Pd6PH2 (space group #51) / DFT-r2SCAN / shear modulus 47 GPa / Young's modulus 129 GPa
Y2BiGaO5 (space group #187), (20-21) surface / DFT-r2SCAN / surface energy 0.94 J/m2
Ni4Ge5Te3 (space group #2), gap: HSE06, wavelength: 365, period: 100, width: 30, height: 150 / r²SCAN, with independent particles / film's refractive index n at 365 nm 2.58 / film's extinction coefficient k at 365 nm 3.42
molybdenum tetraboride (MoB4) (space group #194), (10-11) surface / DFT-r2SCAN / surface energy 2.94 J/m2
KTiTaO5 (space group #62) / DFT-HSE06 / calculated least direct gap 4.91 eV / density 5.09 g/cm³ / energy above competing phases 5 meV/atom
RuAlB (space group #63), (150) surface / DFT-r2SCAN / surface energy 1.05 J/m2
chalcopyrite cadmium germanium diphosphide (space group #122) / G0W0 from r²SCAN, with spin-orbit coupling where it matters, averaged at 300 K, over all directions / mean hole mass by G0W0 0.33 mₑ
4H-InN (space group P63mc), (11-20) surface / DFT-r2SCAN / ionization potential 5.39 eV
MgMo2O7 (space group P21/c), temperature: 300 / r²SCAN+U / lattice thermal conductivity in its best direction at 300 K by the Boltzmann equation in r2SCAN+U 1.33 W/(m K) / mean lattice thermal conductivity with one isotope of each element at 300 K by the Boltzmann equation in r2SCAN+U 1.08 W/(m K) / share of the heat-carrying phonons' scattering that is by four-phonon collisions at 300 K by the Boltzmann equation in r2SCAN+U 39.9 % / free path beyond which half of the heat is carried at 300 K by the Boltzmann equation in r2SCAN+U 1.8 nm / lattice thermal conductivity along a at 300 K by the Boltzmann equation in r2SCAN+U 1.33 W/(m K) / lattice thermal conductivity along b at 300 K by the Boltzmann equation in r2SCAN+U 1.20 W/(m K)
lanthanum tungsten nitride (LaWN3) (space group #161) / DFT-r2SCAN / bulk modulus 182 GPa
Ca2InS3 (space group #164) / r²SCAN+rVV10 / volume 22.9 Å³/atom
MgSi2O5 (space group #2) / DFT-r2SCAN / formation energy -3.01 eV/atom
NdBiBr (space group P4/nmm), (101) surface / r²SCAN+rVV10 / work function 3.67 eV
NaBaNb2O6 (space group #225), (100) surface / DFT-r2SCAN / surface energy 1.08 J/m2
carborundum (SiC) (space group #164) / DFT-HSE06 / calculated least direct gap 2.64 eV / density 3.20 g/cm³ [experiment: SiC (3C, F-43m): smallest direct gap = 6.0 eV (298 K); SiC (phase not stated): density = 3.2 g/cm³ (fiber)]
CuBe2 (space group #139) / DFT-r2SCAN / calculated band gap 0.00 eV
Lu5CN4 (space group I4/m) / DFT-r2SCAN / shear modulus 132 GPa / Young's modulus 317 GPa
BaSrSn (space group #62) / DFT-r2SCAN / density 4.58 g/cm³ / energy above competing phases -23 meV/atom / cohesive energy 3.16 eV/atom
LiTiRhSi (space group F-43m) / DFT-r2SCAN / shear modulus 92 GPa / Young's modulus 232 GPa
ThSi2 (space group P6/mmm) / DFT-r2SCAN / formation energy -0.63 eV/atom [experiment: formation enthalpy = -174.1 kJ/mol (hexagonal, 298 K)]
Sc3MoO6 (space group #148) / Boltzmann equation in r²SCAN+U / share of the lattice thermal conductivity that is tunnelling between modes at 300 K by the Boltzmann equation in r2SCAN+U 4.61 % / mean width of the phonons, as a share of their frequency, at 300 K by the Boltzmann equation in r2SCAN+U 1.19 %
OsBeGe (space group #151) / DFT-r2SCAN / magnetic moment 0.00 μB/atom
Zr2TiO3 (space group P-62m), gap: HSE06, wavelength: 365, period: 100, width: 30, height: 150 / r²SCAN, with independent particles / film's refractive index n at 365 nm 2.03 / film's extinction coefficient k at 365 nm 2.76
Al2Si5C5N2 (space group #160) / an optimally tuned hybrid (PBE-based) / calculated excess of the least direct gap over the band gap, by the optimally tuned hybrid 1.37 eV / tuned share of exact exchange at short range 26.7 % / spread of the Wannier function that it's tuned on 1.89 Å²
orthorhombic rhenium(IV) oxide / r²SCAN+rVV10 / magnetic moment 0.00 μB/atom
BeIn2S4 (space group #227) / r²SCAN+rVV10 / formation energy -0.83 eV/atom
NaAg7Ta8O24 (space group #146) / DFT-r2SCAN / formation energy -2.29 eV/atom
Y3AsN4 (space group #217) / DFT-r2SCAN / density 5.72 g/cm³ / energy above competing phases 93 meV/atom / cohesive energy 5.68 eV/atom / states at Fermi level 0.05 per eV per atom
HfNbMoGa2 (space group #65), spin-orbit: if heavy / Ziman's formula (on r²SCAN's electron-phonon coupling, with PBEsol's spin-orbit correction) / rise of the phonon-limited resistivity with temperature at 300 K in r2SCAN, with any correction for spin-orbit coupling 0.371 % per K
ZrSn2O6 (space group #136) / DFT-r2SCAN / shear modulus 97 GPa / Young's modulus 252 GPa
Hg3CdGa2S2Cl6 (space group #2) / HSEsol / magnetic moment 0.00 μB/atom
BaPt3Zn2 (space group P6/mmm), (30-31) surface / r²SCAN+rVV10 / surface energy 1.49 J/m2